Computed values

r²SCAN gives trigonal sodium chromium fluoride (Na3CrF6) (P-31c, #163) a density of 2.914 g/cm³, an average nearest-neighbor distance of 2.016 Å, a lattice parameter a of 5.564 Å, a lattice constant c of 9.987 Å and an average F-site bond length (first coordination sphere) of 1.912 Å.
MACE-MPA-0 (machine-learned potential) predicts that Ti2Cr2AlC3 (P63/mmc) has an incompressibility of 219 GPa.
PET-MAD-S 1.6 (machine-learned potential) predicts that Mg2AuInS4 (I-42m) (+3% biaxial strain in the (001) plane) has a total energy per atom referenced to zero strain of 5.894 meV/atom and an average in-plane stress (σxx + σyy)/2 (tensile > 0) of 1.322 GPa.
HSE predicts that reidite (ZrSiO4) (+0.75% biaxial strain in the (110) plane) has a computed Eg^dir of 6.107 eV, a reciprocal of the direction-averaged inverse hole effective mass of 1.562 m0, a total energy per atom referenced to zero strain of 1.317 meV/atom and an average in-plane stress (σxx + σyy)/2 (tensile > 0) of 3.224 GPa.
rVV10 predicts that trigonal TiV4SSe9 (P3m1, #156) has an electronic DOS in a window of about ±0.4 eV centered on the Fermi energy of 0.670 states/eV per atom, a near-EF spin polarization of 28.59 %, a Voigt–Reuss–Hill shear modulus of 23.11 GPa, a Hill Young's modulus EH of 57.24 GPa, an elastic constant C11 of 96.64 GPa and an elastic constant C12 of 14.03 GPa.
PET-OMat-S (machine-learned potential) predicts that Rb2ZnCdAs2 (P-4m2) has an elastic constant C44 of 8.27 GPa, a polycrystalline Poisson's ratio ν (Hill average) of 0.261, a polycrystalline longitudinal sound velocity of 2.753 km/s, a transverse elastic wave velocity in the polycrystal of 1.565 km/s and a Debye temperature from elastic constants of 168.2 K.
HSE gives tetragonal mercury zinc selenide (HgZnSe2) (P-4m2, #115) (Pm order with 67% unlike pairs) an energy difference ΔE with respect to the R3m ordered configuration of -13.62 meV/atom.
GGA-PBEsol predicts that B19 RhMo (+2.4% uniaxial strain along [100]) has an atomic volume of 14.5 Å³/atom.